Crystal; System; Theory; Remark; Result
a-Ga-Zn-O (cation ratio Ga:Zn = 5:1); "O atom (bonded to 2 Ga and 1 Zn; 3.83 Å from the defect) at an O vacancy (charge 0; the missing O was bonded to 2 Ga and 1 Zn; nearest metals Zn at 1.6 Å, Ga at 1.7 Å, Ga at 1.7 Å, Ga at 3.2 Å and Ga at 3.7 Å)"; DFT (r2SCAN); "such values missed their lab check; a learned potential made the glass"; "quadrupole coupling C_Q of ¹⁷O 5.41 MHz; field-gradient asymmetry η 0.39"
O₂Si≡Si• centre near the SiO₂/Si(110) interface; 1.4 Å into the amorphous SiO2 from interface 1, total charge 0, reaction: Si-Cl + H2O → Si-OH + HCl; RPBE; "one path at one site in one model; not checked against measurements"; "energy of the initial state relative to the neutral passivated site alone and H2O in the gas 0.48 eV; energy of the final state relative to the neutral passivated site alone and H2O in the gas 0.38 eV"